Calculations on the point defect Bi<sub>Y</sub> in cubic Y<sub>2</sub>O<sub>3</sub> in Ia-3 (charge -1, spin 1/2, on the Y site with 6 O at a mean 2.28 Å, about C3 symmetry, nucleus: Y with 6 O at 2.24 to 2.34 Å, 3.74 Å from the atom with the most spin, mean of 3 alike) with PBEsol on HSE06 geometries (remark: this charge is never the stable one; the isotropic part lacks core polarization) yield a ⁸⁹Y isotropic hyperfine coupling constant of -2.45 MHz and an Y-89 axial HFCC b (A∥ = a<sub>iso</sub> + 2b) of -0.71 MHz.